crystal, symmetry, method, remark, enthalpy of formation [eV/atom]
PdInSb, P3m1, PBEsol, -, -0.25
SnGe3O8, Cmmm, r2SCAN, -, -1.84
Zr3AuAl3Si2, P-62m, LDA, -, -0.71
K5AuBi2, R-3m, LDA, doubtful: it includes the strain energy of another functional's geometry, -0.45